{"formula": "dissociation of adsorbed CH3Cl into CH3* and Cl* on Si-terminated CoSi2(111)", "xc": "harmonic transition-state theory on rev-vdW-DF2", "remark": "this method missed its lab check on barriers", "decadic logarithm of the forward rate coefficient in s⁻¹ at 200 °C": 1.5, "decadic logarithm of the forward rate coefficient in s⁻¹ at 300 °C": 3.3, "decadic logarithm of the forward rate coefficient in s⁻¹ at 400 °C": 4.5, "log₁₀(k_−1/s⁻¹), reverse step, per site with θ = 1 for each reacting adsorbate, T = 300 °C": -7.4, "log10 of the reactive uptake coefficient per gas-surface collision at T = 300 °C": -8.7}